r²SCAN gives orthorhombic TiNiSi a density of 5.75 g/cm³, a formation energy ΔEcp relative to the most competing phases of -83 meV per atom, a cohesion energy of 5.54 eV/atom and an electronic DOS g(EF) of 0.118 per eV per atom.

r²SCAN gives Na4LiF5 in I4/mmm a density of 2.82 g/cm³, a formation energy ΔEcp relative to the most competing phases of 35 meV per atom and a cohesion energy of 3.99 eV/atom.

GGA-PBE gives scheelite LuNbO4 in I41/a a density of 7.50 g/cm³, a formation energy ΔEcp relative to the most competing phases of -78 meV per atom and a cohesion energy of 7.06 eV/atom.

optB86b-vdW predicts that LiHCl2 in Pnnm has a density of 2.01 g/cm³.